{"compound": "the aqueous cleavage of the Ti-O bond of Ti(OH)3-OTi(OH)3 (a cluster model of TiO2) by Cl⁻", "system": "3 further explicit waters, etchant at 1 mol/L, a path on which the metal first binds the new group", "method": "ωB97M-V/C-PCM//B3LYP-D4", "remark": "this method missed its lab check; includes the metal's uptake of water; the metal may hold too few waters; forms with a further bridge, which can be much lower, were left out", "G(TS1) − G(separated reactants) for Ti–Cl formation at 25 °C [kJ mol⁻¹]": 51.7, "free energy at 25 °C of the intermediate with the bond unbroken and a new non-aqua ligand on the metal centre, relative to the isolated reactants [kJ mol⁻¹]": 25.6, "G(TS2) − G(separated reactants) for the Ti–O bond-breaking step at 25 °C [kJ mol⁻¹]": 51.6, "ΔG of the product complex vs. separated reactants (25 °C) [kJ mol⁻¹]": 37.4}
{"compound": "aqueous cleavage of the Ga-O bond of [Ga(OH)3-OSi(OH)3]⁻ (a cluster model of a silicate of Ga) by HF with H3O⁺", "system": "route starting with metal binding of the new group, in 1 M pre-associated etchant with 3 extra explicit solvent waters", "method": "LC-ωPBE-D3(BJ)/SMD//B3LYP-D4", "remark": "this method missed its lab check; includes the metal's uptake of water; the metal may hold too few waters; forms with a further bridge, which can be much lower, were left out", "G(TS1) − G(separated reactants) for Ga–F formation at 25 °C [kJ mol⁻¹]": -21.8}
{"compound": "breaking of the Si-N bond by OH⁻(aq) in SiN_x modeled as the cluster SiF3-N(SiH3)2", "system": "explicit solvation by 4 further H2O, 1 mol dm⁻³ etchant, by an associative mechanism", "method": "r2SCAN-D4/SMD//B3LYP-D4", "remark": "this method missed its lab check; no saddle was found, so a constrained structure stands in for it; in ωB97M-V/SMD it lies below a neighboring minimum, so is no barrier from that side", "G(TS1) − G(separated reactants) for Si–O formation at 25 °C [kJ mol⁻¹]": 29.4}
{"compound": "aqueous-phase oxidation of SiF3-SiH3 (a model cluster for silicon) by ClO⁻ at the Si-Si bond", "system": "with 3 extra water molecules treated explicitly, 1 mol L⁻¹ etchant, oxidation via a multistep mechanism", "method": "r2SCAN-D4/SMD//B3LYP-D4", "remark": "this method missed its lab check; no saddle was found, so a constrained structure stands in for it", "Gibbs free energy difference ΔG at 25 °C of transition state 1 (Si-O formation accompanied by H transfer) with respect to the sum of the isolated reactants [kJ mol⁻¹]": 36.5}
{"compound": "Si-Si scission by OH⁻(aq) (Si model cluster: SiH2(SiH3)-SiH3)", "system": "etchant 1 mol dm⁻³, 1 additional explicit solvent water, associative mechanism", "method": "LC-ωPBE-D3(BJ)/SMD//B3LYP-D4", "remark": "this method missed its lab check; the vibrations don't confirm a saddle; with so few waters the separated reactants lie too high, so the etchant seems too reactive", "G(TS1) − G(separated reactants) for Si–O formation at 25 °C [kJ mol⁻¹]": 38.7}
{"compound": "wet-etch hydrolysis of the Si-O bond of Si(CH2CH2CF3)(OH)2-OSiH3 by water with H3PO4 as helper (cluster stand-in for a low-k film or silane monolayer)", "system": "explicit solvation by 3 further H2O, 1 mol dm⁻³ etchant, by an associative mechanism", "method": "ωB97M-V/C-PCM//B3LYP-D4", "remark": "this method missed its lab check; in ωB97M-V/SMD it lies below a neighboring minimum, so is no barrier from that side", "G(TS1) − G(separated reactants) for Si–O formation at 25 °C [kJ mol⁻¹]": 75.2, "Gibbs free energy of the second transition state (H transfer) relative to the separated reactants at 25 °C [kJ mol⁻¹]": 91.7}
{"compound": "the aqueous oxidation of the Si-H bond of Si(SiH3)2(OH)-H (a cluster model of silicon) by H2O2 with F⁻", "system": "3 further explicit waters, etchant at 1 mol/L, its parts already together, multistep oxidation", "method": "LC-ωPBE-D3(BJ)/SMD//B3LYP-D4", "remark": "this method missed its lab check; in ωB97M-V/SMD it lies below a neighboring minimum, so is no barrier from that side", "Gibbs free energy difference ΔG at 25 °C of transition state 1 (Si-O formation accompanied by H transfer) with respect to the sum of the isolated reactants [kJ mol⁻¹]": 43.3}
{"compound": "Si–H bond-breaking reaction of Si(OSiH3)(SiH3)2–H, a cluster model for native SiO_x on Si, with NH2O⁻(aq)", "system": "explicit solvation by 3 further H2O, 1 mol dm⁻³ etchant, by an associative mechanism", "method": "ωB97M-V/SMD//B3LYP-D4", "remark": "this method missed its lab check", "Gibbs free energy difference ΔG at 25 °C of transition state 1 (Si-O formation accompanied by H transfer) with respect to the sum of the isolated reactants [kJ mol⁻¹]": 11.5, "Gibbs energy of the addition intermediate at 25 °C measured from the isolated reactants [kJ mol⁻¹]": -26.6, "ΔG(TS2, Si–H cleavage + H transfer) vs. separated reactants at 25 °C [kJ mol⁻¹]": 46.3, "ΔG of the product complex vs. separated reactants (25 °C) [kJ mol⁻¹]": -82.5}
{"compound": "hydrolysis of the Si–N bond in the silicon nitride cluster model SiF3-NHSi(NH2)3 by water in aqueous solution", "system": "associative mechanism, in pure water, 3 extra water molecules treated explicitly", "method": "LC-ωPBE-D3(BJ)/SMD//B3LYP-D4", "remark": "this method missed its lab check; the vibrations don't confirm a saddle", "G(TS1) − G(separated reactants) for Si–O formation at 25 °C [kJ mol⁻¹]": 22.3}
{"compound": "aqueous Si-N scission with F⁻ as the etching species (SiF3-NHCH3 cluster for SiCN)", "system": "explicit solvation by 3 further H2O, 1 mol dm⁻³ etchant, by an associative mechanism", "method": "PBE0-D3(BJ)/SMD//B3LYP-D4", "remark": "this method missed its lab check; no saddle was found, so a constrained structure stands in for it", "G(TS1) − G(separated reactants) for Si–F formation at 25 °C [kJ mol⁻¹]": 28.8}
{"compound": "aqueous cleavage of the Si-Si bond of SiH2-SiH2 in the ring SiH2(SiH2)5 (a cluster model of amorphous silicon) by HF", "system": "explicit solvation by 3 further H2O, 1 mol dm⁻³ etchant, by an associative mechanism", "method": "ωB97M-V/C-PCM//B3LYP-D4", "remark": "this method missed its lab check; in ωB97M-V/SMD it lies below a neighboring minimum, so is no barrier from that side", "G(TS1) − ΣG(isolated reactants) at 25 °C (Si–F bond formation and 2 H transfers) [kJ mol⁻¹]": 93.6}
{"compound": "hydrolysis of the Si–N bond in the silicon nitride cluster model SiF3-NHSiH3 by water in aqueous solution", "system": "associative mechanism, in pure water, 4 extra water molecules treated explicitly", "method": "PBE0-D3(BJ)/SMD//B3LYP-D4", "remark": "this method missed its lab check; no saddle was found, so a constrained structure stands in for it", "G(TS1) − G(separated reactants) for Si–O formation at 25 °C [kJ mol⁻¹]": 27.1, "ΔG(isolated reactants → Si–N cleavage TS4) at 25 °C [kJ mol⁻¹]": -1.7}
{"compound": "H2O2/HF oxidation of the Ge-Ge bond in GeH(GeH3)(OH)-GeH3, a cluster model of germanium, in water", "system": "stepwise oxidation by 1 molar preassociated etchant with 3 added explicit waters", "method": "LC-ωPBE-D3(BJ)/SMD//B3LYP-D4", "remark": "this method missed its lab check; no saddle was found, so a constrained structure stands in for it", "Gibbs free energy difference ΔG at 25 °C of transition state 1 (Ge-O formation accompanied by H transfer) with respect to the sum of the isolated reactants [kJ mol⁻¹]": 55.4}
{"compound": "Si–Cl bond scission by HF2⁻(aq) in the Si(SiH3)3–Cl cluster representing a halogen-etched Si surface", "system": "explicit solvation by 2 further H2O, 1 mol dm⁻³ etchant, by an associative mechanism", "method": "LC-ωPBE-D3(BJ)/SMD//B3LYP-D4", "remark": "this method missed its lab check; in ωB97M-V/SMD it lies below a neighboring minimum, so is no barrier from that side", "G(TS1) − G(separated reactants) for Si–F formation at 25 °C [kJ mol⁻¹]": 24.2}
{"compound": "aqueous reaction in which HO2⁻, keeping its O-O bond, cleaves the Ti-N bond of Ti(OH)3-NHTi(OH)3, modelling the oxidized surface of a nitride of Ti", "system": "3 added explicit waters, c(etchant) = 1 mol/L, via initial addition of the new group to the metal", "method": "PBE0-D3(BJ)/SMD//B3LYP-D4", "remark": "this method missed its lab check; includes the metal's uptake of water; the metal may hold too few waters; forms with a further bridge, which can be much lower, were left out", "G(TS1) − G(separated reactants) for Ti–O formation at 25 °C [kJ mol⁻¹]": -47.7, "G_rel of the 1st intermediate (intact bond, new metal-bound group other than H2O, T = 25 °C, referenced to separated reactants) [kJ mol⁻¹]": -57.0, "Gibbs energy of the 2nd intermediate with respect to the infinitely separated reactants at 25 °C (bond retained, new group other than water coordinated to the metal) [kJ mol⁻¹]": -79.5, "free energy of the third activated complex (H transfer) relative to the sum of the individual reactant free energies at 25 °C [kJ mol⁻¹]": -75.0, "Gibbs free energy of the third intermediate (bond intact, new non-water ligand on the metal) relative to the separated reactants at 25 °C [kJ mol⁻¹]": -100.2}